* α-cristobalite SiO2(101) slab with single (Q3) silanols at a coverage of 4.9 nm⁻², C atom (in C2H8GaHfO3; bonded to 3 H and Ga; one of 2 alike) of the adsorbed product of the step Hf-O-H* + GaMe3 → Hf-O-GaMe2* + CH4 (earlier: HfCl4 binds at O-H and loses Cl as HCl, then H2O replaces the grafted group's Cl with OH, releasing HCl (three times)), surface coverage 0.61 nm⁻²: r2SCAN ΔSCF on r2SCAN+rVV10 geometries (remark: its lab check passed, but had no case like this; the product may have lower forms) BE(C 1s) relative to E_vac of the surface prior to adsorption (single-line experimental calibration) 289.24 eV
* a C dangling bond (backed by three Si, a C adatom over a second-layer C) with N in place of the C near the interface of SiO2 on the polar faces of 4H-SiC, 0.4 Å into the amorphous SiO2 from interface 1, the Si face, (0001), of 4H-SiC against SiO2: hybrid DFT (HSE06) (remark: one site in one model; shallow levels aren't counted; includes a wider rearrangement of the stack) stable charge state at the VBM of 4H-SiC 2 e, defect charge state with the Fermi level at the conduction band edge of 4H-SiC -1 e
* yttrium-doped Hf0.5Zr0.5O2 in the polar Pca2_1 phase, Y on 6.25% of cation sites with compensating V_O on 1.56% of O sites, epitaxially strained to the (001) plane of the polar phase at -2% biaxial strain, in its own lowest-energy orientation, single Hf15Zr15Y2O63 SQS: r2SCAN+rVV10 ECN(Y) 6.3, average bond length of Y 2.255 Å, ECN(Hf) 6.7, average bond length of Hf 2.129 Å, ECN(Zr) 6.6, average bond length of Zr 2.139 Å
* the reaction Al(Me-amd)(CH3)* → Al(Me-amd)* + CH3* on Co(0001), Me-amd: N,N'-dimethylacetamidinate: r2SCAN+rVV10//rev-vdW-DF2 (remark: the same calculation in rev-vdW-DF2 missed its lab check) energy barrier for the surface reaction from the adsorbed initial state 1.84 eV